First-principles data

GaAlSb2 [P-4m2, #115], As_i defect, an ordered alloy by r²SCAN+rVV10 with HSE06 band edges (remark: a lower state may be missing) => highest stable charge 1 e, lowest stable charge -1 e
rhombohedral lanthanum aluminum oxide [R-3c, #167], Ti_Al defect by r²SCAN with HSE06 band edges (remark: a further charge may be stable; this method missed its lab check) => highest stable charge 1 e